First-principles data

PBEsol run on In5N3P2 (11-20) in R3m, rhombohedral, d_slab = 3.7 Å finished: EA = 4.0 eV
HSE06@PBE run on SnGeBi4Te8 in Cm, monoclinic, two-dimensional crystal, 1 layer thick (remark: doubtful) finished: EA = 4.8 eV
HSE06 run on antiferroelectric KCN (001), d_slab = 15.8 Å finished: EA = 1.1 eV
HSE06+D3(BJ) run on ZrSnS2Se2 in Pmn21, orthorhombic, two-dimensional crystal, 1 layer thick finished: EA = 5.9 eV
r2SCAN run on NaLi2LaP2 in P-3m1, (11-20) surface, 10.7 Å film finished: EA = 2.6 eV
HSE06 run on LaOBr, film, in (101) orientation,, roughly 14 Å in thickness, outermost La sites occupied by Bi finished: EA = 2.7 eV
r2SCAN run on Cu2GeSe3 (100) in Cmc21, orthorhombic, d_slab = 5.8 Å finished: EA = 4.4 eV
LDA run on Cs2PdH2 (001) in Pnnm, orthorhombic, d_slab = 13.6 Å finished: EA = 1.6 eV
LDA run on Cu2SiSe3 in Cmc21, (100) surface, 17.2 Å film finished: EA = 4.0 eV
rVV10 run on ScSbSe3 in P21/m, monoclinic, two-dimensional crystal, 2L finished: EA = 4.7 eV
r2SCAN run on In4GaAs3Sb2 (010) in Cm, monoclinic, d_slab = 6.6 Å finished: EA = 4.4 eV
PBEsol run on KCNSe (010) in P21/c, monoclinic, d_slab = 11.2 Å finished: EA = 1.7 eV
mTASK run on Li2ZrO3 (100) in Cmmm, orthorhombic, d_slab = 6.3 Å finished: EA = 1.0 eV
r2SCAN run on Tl2PtCl4Br2 in I4/mmm, (101) surface, 22.8 Å film finished: EA = 5.3 eV
LDA run on GaAlSe3, neutral Se vacancy (next to 2 Al and 1 Ga) in a sheet, 60-atom cell (remark: doubtful) finished: EA = 4.3 eV
PBEsol run on CaZnAsH in R-3m, (11-20) surface, 6.1 Å film finished: EA = 3.3 eV
r2SCAN run on CuSiAsS in R3m, (11-20) surface, 7.5 Å film finished: EA = 4.7 eV
HSE06 run on Pb2O3 (001) in P21/c, monoclinic, d_slab = 10.8 Å finished: EA = 4.3 eV
r2SCAN run on wolframite-type GaTaO4 in P2/c, (010) surface, 11.2 Å film finished: EA = 4.1 eV
r2SCAN run on Li2TiO3 in C2/c, (010) surface, 12.8 Å film finished: EA = 4.3 eV
PBEsol run on InGa4N2As3 in R3m, (11-20) surface, 7.4 Å film finished: EA = 4.0 eV
TM run on Rb3LaCl6 in C2/m, (010) surface, 12.0 Å film finished: EA = 2.4 eV
HSE06 run on MgCN2 in I-42d, (110) surface, 15.8 Å film (remark: doubtful: the cells may differ in a second way, such as a distortion that only some of them made, so their differences needn't come from the stated change) finished: EA = 1.8 eV
r2SCAN+SOC run on HgInPSe (11-20) in R3m, rhombohedral, d_slab = 6.3 Å finished: EA = 4.2 eV
HSE12s run on MgCuAs (11-20) in P3m1, trigonal, d_slab = 8.2 Å finished: EA = 3.8 eV
HSE06 run on HfTi2GeO8 in Immm, (010) surface, 9.7 Å film finished: EA = 5.3 eV
r2SCAN run on La2YIn3Te6 (010) in C2/m, monoclinic, d_slab = 13.3 Å finished: EA = 3.0 eV
r2SCAN run on NaTl2CrCl6 (11-20) in P-3m1, trigonal, d_slab = 10.3 Å finished: EA = 4.5 eV
HSE06 run on Hg2ZnSTe2 (100) in I-4m2, tetragonal, d_slab = 10.9 Å finished: EA = 4.2 eV
LDA run on Si2GeSn in Ama2, (100) surface, 6.0 Å film, hydrogen-capped finished: EA = 3.3 eV
r2SCAN+SOC run on Sr2Sb2Te in I4/mmm, (101) surface, 12.5 Å film finished: EA = 2.5 eV
HISS run on trigonal Li2ZrF6 (11-20), d_slab = 10.0 Å finished: EA = 1.6 eV